r2SCAN+D3(BJ)-ATM predicts that the corundum V2O3 (0001) surface (thickness t = 9.5 Å) (remark: doubtful: the result may owe much to the strain of another method's geometry) has a magnetic moment per atom of 0.63 μ_B/atom.
DFT (PBE) predicts that the CaF2-type NiSi2 (110) surface (thickness t = 17.3 Å) has a density of states within about 0.2 eV of the Fermi energy of 0.304 states/eV per atom.